r²SCAN run on NiCu₁₁Ge₄(010) surface (P2₁/m, #11), no spin finished: surface energy per unit area = 1.14 J m-2
r²SCAN run on Er₆Cu₂Al(121) surface (Immm, #71) finished: surface energy per unit area = 1.28 J m-2
r²SCAN+rVV10 run on HgTlIn₂P₄(001) surface (I-42m, #121) finished: surface energy per unit area = 0.52 J m-2
r²SCAN+rVV10 run on GeTe₂ (germanium ditelluride) (P6₃mc, #186), (10-13) facet (remark: perhaps lowered by a distortion) finished: surface energy per unit area = 0.20 J m-2
r²SCAN run on LiCuZnTe₂(112) surface (P-4m2, #115) finished: surface energy per unit area = 0.26 J m-2
r²SCAN run on Ni2TiIn (Fm-3m), (331) surface, no spin finished: surface energy per unit area = 1.84 J m-2
r²SCAN+rVV10 run on Ag₂BeSnSe₄(110) surface (I-4, #82) finished: surface energy per unit area = 0.78 J m-2
r²SCAN run on MgTaCoZn(100) surface (F-43m, #216), no spin finished: surface energy per unit area = 1.34 J m-2
r²SCAN run on Mg₂CdS₃(10-14) surface (P-3m1, #164) finished: surface energy per unit area = 0.45 J m-2
r²SCAN run on NdAlO₃ (neodymium aluminate) (Cmcm, #63), (010) facet finished: surface energy per unit area = 1.18 J m-2
r²SCAN run on Zr3PbB5 (P-3m1), (0001) surface finished: surface energy per unit area = 0.18 J m-2
r²SCAN run on Al₄C₃ (aluminum carbide) (R-3c, #167), (0001) facet finished: surface energy per unit area = 0.85 J m-2
r²SCAN run on Hf₄CN(10-17) surface (R-3m, #166) finished: surface energy per unit area = 2.08 J m-2
r²SCAN run on Hf₂In(11-20) surface (P6₃/mmc, #194) finished: surface energy per unit area = 1.61 J m-2
r²SCAN run on HfTi₂N₂(011) surface (Immm, #71) finished: surface energy per unit area = 2.32 J m-2
r²SCAN run on La12AuTa3O28 (P2/m), (011) surface (remark: may be polar) finished: surface energy per unit area = 1.01 J m-2